Calculations on Ti2NiPtSi2 [P-4m2] with PBEsol yield a CBM effective mass of 1.03 m₀.

With PBE+D3(BJ), we obtain for a 2D slab of PtS2 [P-3m1, #164] (1 monolayer) a CBM effective mass of 0.39 m₀.

With LDA, we obtain for CsTlSnF6 [P3m1, #156] a CBM effective mass of 1.44 m₀.

Calculations on a 2D slab of Bi4Sb2Te9 with PBEsol yield a CBM effective mass of 0.09 m₀.